| formula | space group | theory | result |
|---|---|---|---|
| Zr5O2 | C2/c | DFT-r2SCAN | width of the hyperbolic range of photon energy 0.00 eV; chroma C* 2; lightness L* 76; redness a* -1; yellowness b* 1; least plasma energy over polarisations 1.72 eV |
| LuScO2 | R-3m | DFT-r2SCAN | width of the hyperbolic range of photon energy 0.82 eV; chroma C* 12; lightness L* 76; redness a* -7; yellowness b* 9; share of sunlight that a flat surface absorbs 59 % |
| Sc3Ga4 | Immm | r²SCAN+rVV10 | width of the hyperbolic range of photon energy 0.00 eV; chroma C* 3; lightness L* 75; redness a* 2; yellowness b* 3; least plasma energy over polarisations 2.03 eV |
| FeCo5Al4 | P4/mmm | DFT-r2SCAN | width of the hyperbolic range of photon energy 0.00 eV; chroma C* 2; lightness L* 76.8; redness a* 0.00; yellowness b* 2; least plasma energy over polarisations 2.87 eV |